Computed values

Crystal	Space group	Functional	Remark	Result
YInSe2	#166	HSE06 with spin–orbit coupling	-	undoped electrical conductivity over relaxation time along the a axis at 600 K 0.00011 ×10¹⁸ per Ω m s; undoped electrical conductivity over relaxation time along the a axis at 900 K 0.0082 ×10¹⁸ per Ω m s; undoped conductivity σ along lattice vector c divided by scattering time τ at 600 K 0.00022 ×10¹⁸ per Ω m s; undoped conductivity σ along lattice vector c divided by scattering time τ at 900 K 0.015 ×10¹⁸ per Ω m s
Ruddlesden-Popper Ba3Zr2S7	#139	r2SCAN with spin–orbit coupling	The undoped crystal's own electrons and holes change the coefficient by 10 μV/K or more up to 10¹⁸ per cm³ at 600 K and up to 10¹⁹ at 900 K, and the second set's often at heavier doping and lower temperature too. Those values, of which some even have their sign reversed, hang on the gap, and on giving electrons and holes the same relaxation time. r2SCAN usually makes a gap too narrow. HSE06 gives these bands a gap of 1.24 eV	undoped conductivity σ along lattice vector c divided by scattering time τ at 600 K 0.00080 ×10¹⁸ per Ω m s; undoped conductivity σ along lattice vector c divided by scattering time τ at 900 K 0.013 ×10¹⁸ per Ω m s
Cs3BAs2	#15	r2SCAN with spin–orbit coupling	-	ratio of electrical conductivity to relaxation time at 900 K without doping 7.9e-05 ×10¹⁸ per Ω m s
ThCr2B6	Immm	HSE06 with spin–orbit coupling	-	undoped conductivity σ along lattice vector c divided by scattering time τ at 300 K 200 ×10¹⁸ per Ω m s; undoped conductivity σ along lattice vector c divided by scattering time τ at 600 K 200 ×10¹⁸ per Ω m s; undoped conductivity σ along lattice vector c divided by scattering time τ at 900 K 210 ×10¹⁸ per Ω m s